Computed values

Task: estimate the PBE result for Ca2ZrTiO6 in C2/m (remark: doubtful: the cell and its end members may not have kept one structure).
Answer: energy of mixing from CaTiO3 and CaZrO3 in the Imma structure 11.74 meV/atom